Computed values

Formula & Symmetry & Case & measured & Theory & Remark & Result \\
\hline
MgK2H3F & Immm, No. 71 & - & - & LMBJ & - & calculated lowest direct bandgap 7.321 eV \\
chalcopyrite-type ZnGeP2 & - & +3.6% biaxial strain parallel to (001), zero out-of-plane strain & unstrained ZnGeP2 (chalcopyrite, I-42d): smallest direct gap 2.34 eV (298 K, at Gamma) & DFT-HSE06 & - & calculated lowest direct bandgap 1.789 eV \\
CaBaTe2 & R3m, No. 160 & constrained to the BaSrTe2 lattice & - & DFT-HSE06 & - & calculated lowest direct bandgap 2.828 eV \\
SOCl2 & P2_1/m, No. 11 & pressurized to 2 GPa & - & HSE06+D3(BJ) & - & calculated lowest direct bandgap 4.828 eV \\
Zn2GeTe4 & I-42m, No. 121 & uniaxial [100] strain of +1.5% & - & DFT-HSE06 & - & calculated lowest direct bandgap 1.831 eV; strain-induced change in total energy 0.706 meV/atom; σ_uniaxial (tensile > 0) 0.486 GPa \\
PbTiZn2O6 & R3, No. 146 & - & - & WC & - & calculated lowest direct bandgap 1.808 eV \\
PdPtSe4 & P2_1/c, No. 14 & (001) plane strained biaxially by +1.5% & - & r2SCAN+rVV10 & - & calculated lowest direct bandgap 0.781 eV \\
InCdSbTe & R3m, No. 160 & - & - & r2SCAN+D3(BJ) & - & calculated lowest direct bandgap 0.462 eV \\
AlReGe & P4/nmm, No. 129 & constrained to the ReAlSi lattice & - & vdW-DF3-opt1 & doubtful: the gap is so narrow that the bands may be crossed or inverted & calculated lowest direct bandgap 0.886 eV \\
Ag2KPSe4 & I-42m, No. 121 & - & - & optPBE-vdW & doubtful: the gap is so narrow that the bands may be crossed or inverted & calculated lowest direct bandgap 0.851 eV \\
SnPb2S2Te & P-3m1, No. 164 & uniaxial [0001] strain of +2.4% & - & DFT-HSE06 & - & calculated lowest direct bandgap 0.593 eV; strain-induced change in total energy 2.030 meV/atom; σ_uniaxial (tensile > 0) 1.246 GPa \\
GaSc3N4 & Pmmm, No. 47 & +2.4% biaxial strain parallel to (010), zero out-of-plane strain & - & revTPSS & - & calculated lowest direct bandgap 0.545 eV \\
BaCdPH & P63mc & - & - & DFT-HSE06 & - & calculated lowest direct bandgap 1.990 eV \\
CdZnMg4S6 & C2/m, No. 12 & pressurized to 5 GPa & - & TASK & - & calculated lowest direct bandgap 3.264 eV \\
NbRhBa2O6 & Fm-3m, No. 225 & - & - & DFT-r2SCAN & - & calculated lowest direct bandgap 1.370 eV \\
stannite-type ZnCu2GeS4 & - & uniaxial [001] strain of +0.8% & unstrained ZnCu2GeS4 (stannite, I-42m): band gap 2.25 eV (300 K, direct) & DFT-HSE06 & - & calculated lowest direct bandgap 1.705 eV; strain-induced change in total energy 0.230 meV/atom; σ_uniaxial (tensile > 0) 0.493 GPa \\